formula; space group; system; method; result
Fe4Ni2InGa; P-4m2; -; MACE-MPA-0 (machine-learned potential); "Voigt–Reuss–Hill shear modulus 44.97 GPa; Young's modulus (Voigt–Reuss–Hill average) 123.5 GPa; elastic stiffness constant C11 255.6 GPa; elastic stiffness constant C12 73.04 GPa; elastic stiffness constant C13 157.3 GPa; elastic stiffness constant C33 167.0 GPa"
VTa3C4; No. 221; under uniaxial strain of +1.6% in the [001] direction, other dimensions fixed; TASK; computed bandgap energy 0.00 eV
SnAs4Se7; No. 164; -; DFT (LDA); formation energy from the elements -0.17 eV per atom
Zr2SiC; No. 194; under biaxial strain of +1% in the (0001) plane, other dimensions fixed; DFT-PBEsol; computed bandgap energy 0.00 eV
Bi5InCa2; No. 139; -; DFT-r2SCAN; atomic volume 30.2 Å3/atom
Fe4GaAl5; P4/mmm; spins ferromagnetic; optB86b-vdW; "near-Fermi-level density of states (DOS, window half-width ≈ 0.4 eV) 0.813 states/eV per atom; spin polarization near the Fermi level -35.31 %; maximum spin magnetic moment on a single atom 0.717 μB"
Co5Y2P2; No. 123; -; WC; magnetization M 0.06 μB per atom
Ni3PtPdCo3; No. 69; -; PBEsol+DMFT; "largest paramagnetic-state d-shell local moment at long times 1.530 μB; max. instantaneous d moment 1.860 μB; m*/m_band 3.630"